Q: What does optB88-vdW give for Hf1 Pt2 S2 Se3 Te1 (Cm, no. 8)?
A: The E_mix (ref. HfPt₂Se₅Te and HfPt₂S₅Te, both Cm) is -7.201 meV atom⁻¹.

Task: estimate the PBE+D3(BJ) result for Hf1 Pt2 S3 Se2 Te1 (Cm, no. 8).
Answer: E_mix (ref. HfPt₂Se₅Te and HfPt₂S₅Te, both Cm) -6.848 meV atom⁻¹

Q: What does PBE+D3(BJ) give for Hf1 Pt2 S4 Se1 Te1 (Cm, no. 8)?
A: The E_mix (ref. HfPt₂Se₅Te and HfPt₂S₅Te, both Cm) is -17.45 meV atom⁻¹.